Computed values

With HSE06, we obtain for SnSi2O6 (C222) (P2 order with 33% unlike pairs) (remark: doubtful: it includes the strain energy of another functional's geometry) a configurational energy relative to the ordered C222 structure containing 67% unlike pairs of 26.14 meV per atom.